{"formula": "Bi4Sn2In5(100)", "sg": "No. 10", "case": "8.3 Å film", "xc": "WC", "electronic DOS in a window of about ±0.2 eV centered on the Fermi energy [states/eV per atom]": 0.491}
{"formula": "Bi2S2Te", "sg": "No. 160", "case": "ultrathin sheet, 1 layer", "xc": "HSE06+D3", "remark": "doubtful", "valence band maximum below the vacuum level [eV]": 6.70}
{"formula": "CoFeSc4Si2Ge2", "sg": "No. 8", "xc": "vdW-DF3-opt2", "theoretical E_g [eV]": 0.00}
{"formula": "ZrAgAl", "sg": "Cmcm", "xc": "DFT-PBEsol", "Debye temperature derived from elastic moduli [K]": 345.1}
{"formula": "PtRh5", "sg": "No. 189", "case": "neutral Rh_{Pt}, 36-atom cell", "xc": "DFT-r2SCAN", "avg. 1NN radial relaxation around the defect (+ outward, − inward) [Å]": -0.020, "maximum atomic displacement in the host lattice [Å]": 0.021}
{"formula": "Fe2NaSb2", "sg": "No. 139", "xc": "DFT-PBEsol", "electronic DOS in a window of about ±0.2 eV centered on the Fermi energy [states/eV per atom]": 0.494, "spin polarisation in the vicinity of the Fermi level [%]": 4.19, "max. atomic spin moment m_s [Bohr magnetons]": 2.058}
{"formula": "IrMoNbZr", "sg": "No. 216", "xc": "optB88-vdW", "electronic DOS in a window of about ±0.4 eV centered on the Fermi energy [states/eV per atom]": 0.497}
{"formula": "IrMn2Hf3(101)", "sg": "No. 123", "case": "12.0 Å film", "xc": "DFT-PBEsol", "electronic DOS in a window of about ±0.2 eV centered on the Fermi energy [states/eV per atom]": 0.644, "spin polarisation in the vicinity of the Fermi level [%]": -16.58, "max. atomic spin moment m_s [Bohr magnetons]": 3.885}